Calculated properties

Formula & Symmetry & Case & Method & Remark & Result \\
\hline
Cu$_3$AsS$_3$Se & Cm & - & HSE06 & - & average DOS within approximately ±0.4 eV of the Fermi level 0.008 states/eV per atom \\
Mg$_2$InCuAl$_3$Ge$_2$ & Amm2 & - & PET-OMat-S (machine-learned potential) & - & isotropic aggregate V$_S$ 2.321 km s⁻¹; θ$_D$ from elastic constants 293.0 K \\
Heusler MgNi$_2$In & - & - & LDA & - & average DOS within approximately ±0.4 eV of the Fermi level 0.594 states/eV per atom \\
CsNa2CuS2 & I4/mmm & - & OFR2 & - & CBM effective mass 0.36 m_e \\
TbCoC & P4$_2$/mmc & $\mathrm{Y_{Tb}}$ defect, 25% Y doping & HSE06 & - & average DOS within approximately ±0.4 eV of the Fermi level 0.284 states/eV per atom; spin polarization around the Fermi energy -30.11 %; net spin magnetic moment per cell 25.71 Bohr magnetons; maximum local spin moment 5.963 Bohr magnetons \\
Sc$_3$NiCu$_2$ & Cmmm & - & HSE06 & - & average DOS within approximately ±0.2 eV of the Fermi level 0.502 states/eV per atom \\
Tl$_2$SnO$_3$ & Pnma & $\mathrm{Li_{i}}$[0] defect, 48-atom cell, chemical potentials of the pure elements & r²SCAN+rVV10 & - & formation enthalpy -0.51 eV \\
Mg$_2$AgAlTe$_4$ & I$\bar{4}$2m & $\mathrm{Ti_{Al}}$ defect, 1 out of 5 & HSE06 & doubtful: it includes the strain energy of another functional's geometry & substitution energy E$_{sub}$ 0.04 eV \\
Mg$_3$La$_3$Au$_2$In & P$\bar{6}$2m & - & r2SCAN & - & lattice parameter a 7.693 Å; cell length c 4.588 Å; mass per unit volume 7.051 g/cm3; nearest-neighbor distance averaged over all atoms 3.056 Å; minimum interatomic distance 2.964 Å \\
MgY$_2$Al & P4/mmm & $\mathrm{Y_{Al}}$[0] defect, 32-atom cell, chemical potentials of the pure elements & r2SCAN & - & formation enthalpy 1.86 eV \\
Y2RhGa6 & P-3 & neutral Y vacancy, 27-atom cell & MGGAC & - & average DOS within approximately ±0.4 eV of the Fermi level 0.461 states/eV per atom \\
Bi$_3$AsTe$_3$ & P2$_1$/m & (010) facet, 8.6 Å thick & LDA & - & E$_{vac}$ − E$_{VBM}$ 4.82 eV \\
K$_2$FeCuC$_6$N$_6$ & P$\bar{1}$ & - & LDA & - & maximum local spin moment 0.549 Bohr magnetons \\
La$_2$InGa & P4/mmm & (110) facet, 8.0 Å thick & HISS+SOC & doubtful: it includes the strain energy of another functional's geometry & surface energy per unit area 0.95 J/m² \\
Co3NiGe8 & C2 & - & PBEsol & - & cell volume per atom 14.1 Å^3/atom \\
Bi3AsSe3 & P21/m & (010) surface, 8.4 Å film & HSE12s & - & EA 4.42 eV \\
ZrCuSiP & P4/nmm & $\mathrm{Fe_{Cu}}$ defect, 1 out of 8 & WC & doubtful & average DOS within approximately ±0.4 eV of the Fermi level 0.268 states/eV per atom \\
ZrNbN & P4/nmm & (110) facet, 9.3 Å thick & HSE12s & - & electron work function 3.75 eV \\
Zr$_5$TaGe$_4$ & P4/m & $\mathrm{V_{Zr}}$[0] defect (4-fold site), supercell size: 30 atoms & r2SCAN & - & average DOS within approximately ±0.4 eV of the Fermi level 0.542 states/eV per atom \\
Si$_2$CGe & Pmc2$_1$ & $\mathrm{V_{Ge}}$[0] defect (site 2 of 2), supercell size: 32 atoms & HSE12s & - & average DOS within approximately ±0.4 eV of the Fermi level 0.086 states/eV per atom \\
CaTiO$_3$ & R$\bar{3}$ & (10$\bar{1}$1) facet, 17.4 Å thick & PBEsol & - & E$_{vac}$ − E$_{VBM}$ 5.04 eV \\
In$_3$GaAl$_4$P$_8$ & Pm & - & DD-RSH-CAM & - & computed widest DOS gap near the Fermi level E$_F$ 2.156 eV; computed gap between the highest occupied and lowest unoccupied levels 2.156 eV \\
SrAu$_2$In & P6$_3$/mmc & (10$\bar{1}$0) facet, 8.3 Å thick & r2SCAN & - & average DOS within approximately ±0.2 eV of the Fermi level 0.594 states/eV per atom \\
Ag$_3$AsS$_4$ & Pmn2$_1$ & (100) facet, 15.5 Å thick & HSE06 & - & E$_{vac}$ − E$_{VBM}$ 6.39 eV \\